First-principles data

scission of surface-bound CH3NH into surface-bound CH3 and NH on Ru(10-15); RPBE//rev-vdW-DF2; activation energy (E_a) relative to the adsorbed reactant state 1.65 eV